Calculated properties

Crystal & Space group & System & Method & Remark & Result \\
\hline
amorphous mixed oxide of indium, gallium and zinc in the atomic proportions 1:4:1 & - & Ga atom (bonded to 4 O; 3.60 Å from the defect) at interstitial H (charge -1; as a hydroxyl; nearest metals In at 2.4 Å, Ga at 2.5 Å, Ga at 2.7 Å, In at 2.8 Å and In at 2.8 Å) & LAK on r2SCAN geometries & such values missed their lab check; a learned potential made the glass; metals trap two of the electrons, and in HSE06 such forms are almost never as stable as charge +1; includes a lasting rearrangement of the glass & NQCC C_Q for Ga-71 16.3 MHz \\
alpha-quartz SiO2 & P3221 & C on Si's site next to interstitial Li, in its lowest form at each charge & DD-r2SCAN & the supercell may bias an open shell's anisotropy; not checked against measurements & algebraically smallest eigenvalue of P$_{ij}$, the elastic dipole tensor, in the 0 charge state (positive if the crystal expands) -6.1 eV; intermediate eigenvalue of the elastic dipole tensor in charge state 0 (positive for lattice expansion) -3.6 eV; elastic dipole tensor, max. principal value (q = 0, > 0 for expansion) 9.6 eV \\
hexagonal BN & - & C on the N site next to Be on the B site (C$_{\mathrm{N}}$–Be$_{\mathrm{B}}$), at the measured lattice, charge 0, spin 1, about C2v symmetry, nucleus: Be with 2 N at 1.51 Å and 1 C at 1.76 Å, part of the defect, 1.76 Å from the atom with the most spin & DFT-HSE06 & the ground state is unsure & p-orbital spin population in the atom's PAW sphere 0.111 electrons \\
pristine (101) facet of anatase TiO$_{2}$ & - & O atom (bonded to Ru; one of 2 alike) of intact adsorbed RuO4, adsorbate coverage of 0.86 per nm² & r2SCAN ΔSCF on r2SCAN+rVV10 geometries & its lab check passed, but had no case like this; less sure, as electrons probably drifted into a level that the hole pulls down & binding energy E$_{b}$ of the oxygen 1s level with respect to the vacuum level of the surface without adsorbates (calibrated to one measured line) 537.93 eV; O 1s binding energy shift relative to the substrate peak 2.34 eV; core-hole screening contribution to the O 1s BE shift relative to the substrate signal -0.40 eV \\
Si & Fd$\bar{3}$m & Ag_i at the core of the undissociated 60° dislocation, Burgers vector 1/2⟨110⟩, line along ⟨110⟩, glide plane (111), core structure: glide set, with a 5/7 ring and its core atoms paired along the line, one defect per 15.4 Å of line & DFT-r2SCAN & - & d$_{NN}$(Ag), bulk, q = +1 2.50 Å; Löwdin charge of Ag in the bulk, charge state +1 0.88 e \\
Bi_3 on bare wz-ZnO(10$\bar{1}$0) & - & lowest-energy structure lying parallel to the surface & r2SCAN+rVV10 & - & min. d(Bi–Bi), intracluster 2.96 Å; closest contact with a surface O atom 2.20 Å; sum of the Bader charges of the cluster atoms 0.73 e; cluster-projected net spin moment, Hirshfeld scheme 0.5 Bohr magnetons; energy to detach the cluster from the support with its shape held frozen (positive if bound) 3.07 eV \\
surface reaction CH$_{3}$CNCH$_{3}$_ads → CH$_{3}$CNCH$_{2}$_ads + H_ads on CoSi$_{2}$(110), Co/Si termination & - & - & rev-vdW-DF2 & - & stretched C-H bond length in the TS geometry (bond breaking) 1.58 Å; ν$_{imag}$ of the transition state (magnitude, slab frozen) 824 1/cm; Bader charge on the adsorbate in the transition state (net) -1.15 e; zero-point vibrational energy correction to the forward reaction barrier -0.15 eV \\
SiH$_{2}$Cl$_{2}$* → SiHCl$_{2}$* + H* over Si-terminated TaSi$_{2}$(10$\bar{1}$2) in the presence of 7.9 CH$_{3}$O per nm² & - & 1.53 nm² of surface per periodic cell & r2SCAN+rVV10//rev-vdW-DF2 & the same calculation in rev-vdW-DF2 missed its lab check on clean surfaces' barriers; the layer has a lower arrangement that the search missed; the surface itself rearranges; counts from the reactant's rearranged layer; the top may be too high, as its layer is in a higher form than the reactant's; the search may have missed a lower arrangement of the layer; may include a further rebuilding of the surface; the barrier may be too low, as DFT didn't follow the whole path & E$_{TS}$ − E(gas-phase reactant) 0.35 eV \\
amorphous In-Ga oxide (In:Ga = 1:1) & - & O atom (bonded to 1 In and 2 Ga at 1.84 to 2.23 Å), defect-free, quenched sample 7 & LAK on r2SCAN geometries & such values missed their lab check; a learned potential made the glass & C_Q(¹⁷O) 4.58 MHz \\
a Ga vacancy near the interface of SiO2 on GaN(1-100) & - & 3.4 Å into the GaN from interface 2, at a site bonded to 4 N & DFT-HSE06 & one site in one model; a metastable level; the defect moves or rebonds away from this site; a broken-symmetry spin state; this method missed its lab check; includes rebonding & defect transition level above the valence band of GaN for charge +2 → +1, without lattice relaxation after the transition 2.77 eV; E$_{rel}$ (q: +2 → +1, after the vertical transition) 1.67 eV; offset ΔQ of the potential energy minima in the configuration coordinate diagram, +2/+1 14.4 amu^½ Å \\
HfZrO$_{4}$ & Pc & Ti on the Hf site next to Al on the Hf site (Ti$_{\mathrm{Hf}}$–Al$_{\mathrm{Hf}}$), ordered phase of the alloy, minimum-energy defect configuration at each q & DD-r2SCAN & the pair may not be bound; not checked against measurements & relaxation volume (charge state -3, electron reservoir at the VBM) 3.3 Å³; relaxation volume for q = -3, E$_{F}$ at the CBM -3.2 Å³ \\
SiO$_{2}$ on Si(001), model 2 & - & Si dangling bond (backed by three Si, a model of the Pb1 centre) near the interface, 1.1 Å into the Si from interface 2, total charge 0, reaction: Si• + HF → Si-F + H & RPBE & one path at one site in one model; the released atom ends up bonded, not free; an end point may not be fully relaxed; the products have a lower arrangement; not checked against measurements & reverse activation energy 1.28 eV; total-energy change from initial to final state -0.15 eV \\
low-density a-InGaZnO$_{4}$ (ρ = 5.53 g/cm³) & - & O atom (of a hydroxyl; neighbours Zn at 1.96 Å (which has 5 O), Ga at 2.10 Å (5 O), Zn at 2.40 Å (5 O); H at 0.973 Å; 0.97 Å from the defect) at interstitial H (charge +1; as a hydroxyl; nearest metals Zn at 2.4 Å, Ga at 2.7 Å, Zn at 2.8 Å, Ga at 2.8 Å and Zn at 2.9 Å) & HSE06 ΔSCF on r2SCAN geometries & a learned potential made the glass; without the cell's charged background, about 0.2 eV higher per unit of positive charge & O 1s core-level binding energy shift relative to the O average in the defect-free film 0.90 eV \\
diffusive transport of magnesium along the Σ5[001](210) symmetric tilt GB in molybdenum (bcc) & - & - & DFT-r2SCAN & this method missed its lab check & substitutional Mg energy relative to the most stable Mg site there 0.00 eV; ΔE(Mg_Mo–V_Mo) vs. the lowest-energy Mg configuration there 0.56 eV; relative energy of the Mg interstitial or interstitialcy, referenced to the most stable Mg state there 2.20 eV \\
O vacancy near the interface of a-Al$_{2}$O$_{3}$ on ML MoS$_{2}$ & - & within a-Al$_{2}$O$_{3}$, 2.8 Å beyond interface 2, first shell of 3 Al & HSE06+D3(BJ) & one site in one model & net spin moment of the cell at charge +1 1 Bohr magnetons; shortest Al-Al distance across the vacancy in charge state +1 3.10 Å; largest Hirshfeld atomic magnetic moment, on Al, in charge state +1 0.59 Bohr magnetons \\
Al$_{2}$O$_{3}$/In$_{0.5}$Ga$_{0.5}$As(110) interface with a nearby oxygen vacancy & - & 0.3 Å into the amorphous Al2O3 from interface 1, the upper (110) face of In0.5Ga0.5As against Al2O3, total charge +1, reaction: H in the O vacancy → the vacancy + H on a nearby anion & DFT-HSE06 & one path at one site in one model; may include a change elsewhere in the stack; the climb out of an intermediate well exceeds this barrier; more than one step, with one saddle converged; the products have a lower arrangement; not checked against measurements & reverse activation energy 0.10 eV \\